Simulation summary

O3-NaScO2, n-type carriers
functional: r2SCAN with spin–orbit coupling
Seebeck coefficient at 600 K (doping 1e+18 per cm³): -717 μV/K
Seebeck coefficient at 600 K (doping 1e+19 per cm³): -519 μV/K
Seebeck coefficient at 600 K (doping 1e+20 per cm³): -323 μV/K
Seebeck coefficient at 600 K (doping 1e+21 per cm³): -146 μV/K

Mg(HSeO3)2 (P2_1/c, #14), n-type carriers
functional: r2SCAN with spin–orbit coupling
Seebeck coefficient at 600 K (doping 1e+18 per cm³): -681 μV/K
Seebeck coefficient at 600 K (doping 1e+19 per cm³): -483 μV/K
Seebeck coefficient at 600 K (doping 1e+20 per cm³): -288 μV/K
Seebeck coefficient at 600 K (doping 1e+21 per cm³): -121 μV/K